Simulation summary

When the AgMo$_{2}$O$_{12}$P$_{3}$(100) surface (C2/c, #15) is calculated with r2SCAN+rVV10, the γ$_{surf}$ is 0.93 J m-2.
We ran r²SCAN on Bi$_{3}$FeO$_{12}$Sr$_{2}$ (C2/m, #12) and found that its bulk modulus B is 88 GPa.
We ran r2SCAN+rVV10 on the Ba$_{2}$Bi$_{2}$FIn(001) surface (P2$_{1}$2$_{1}$2$_{1}$, #19) and found that its γ$_{surf}$ is 0.65 J m-2.
When Zn4TiGe2SiN8 (P21) is calculated with r²SCAN, the ρ is 5.48 g/cm³, the decomposition energy ΔE$_{d}$ (compound minus competing phases) is 12 meV atom⁻¹ and the atomisation energy per atom is 4.48 eV per atom.
We ran HSE on CuZn7Al7GeP8S8 (Cm) and found that its magnetic moment is 0.00 μ_B/atom.
When CoGa (P2$_{1}$3, #198) is calculated with GGA-PBEsol, the ρ is 8.95 g/cm³, the decomposition energy ΔE$_{d}$ (compound minus competing phases) is 87 meV atom⁻¹ and the DOS at E$_{F}$ is 0.91 per eV per atom.
We ran r²SCAN on the PdRe$_{3}$Ti$_{3}$W$_{3}$(112) surface (P4/mmm, #123) and found that its γ$_{surf}$ is 3.28 J m-2.
When S$_{4}$Sc$_{4}$Se (C2/m, #12) is calculated with r²SCAN, the ΔH$_{f}$ is -2.12 eV per atom.
When BiSb(PO4)2 (Pm) is calculated with r2SCAN+rVV10, the magnetic moment is 0.00 μ_B/atom.
We ran r²SCAN on the Cu$_{11}$Ge$_{3}$NiSb(001) surface (P2$_{1}$/m, #11) (remark: on the NiCuGeSb side of (001), next to Cu and Ni) and found that its energy of dissociatively adsorbed H$_{2}$ with adjacent fragments, using the r²SCAN functional is -0.86 eV.
When olivine-type CaGeMnO$_{4}$ is calculated with r2SCAN+U, the maximum magnetic moment on an individual atom is 4.20 μ_B, the μ$_{0M}$ is 0.00 T and the E(lowest non-FM order) − E(FM) is -14 meV per magnetic atom.
When the C$_{4}$CaHf$_{7}$N$_{4}$(01$\bar{1}$2) surface (R3m, #160) is calculated with r²SCAN, the r2SCAN E$_{ads}$(CH$_{4}$, molecular) is -0.13 eV.
When the BNi$_{8}$Pt$_{8}$(111) surface (I4/mmm, #139) is calculated with PET-MAD, the adsorption energy of intact H$_{2}$O from a machine-learned potential, with geometries optimized by the same potential is -0.68 eV.
We ran GGA-PBEsol on C$_{5}$F$_{3}$Sc$_{8}$ (P$\bar{4}$m2, #115) and found that its bulk modulus B is 132 GPa.
We ran HSE on Zn5In4Ga4S17 (I-4) and found that its calculated lowest direct bandgap is 2.70 eV and its calculated band gap in the presence of spin-orbit coupling is 2.61 eV.
We ran r2SCAN+rVV10 on Bi$_{22}$GeIn$_{24}$Te (P$\bar{4}$m2, #115) and found that its ρ is 7.00 g/cm³, its decomposition energy ΔE$_{d}$ (compound minus competing phases) is 4 meV atom⁻¹, its atomisation energy per atom is 2.68 eV per atom and its DOS at E$_{F}$ is 0.02 per eV per atom.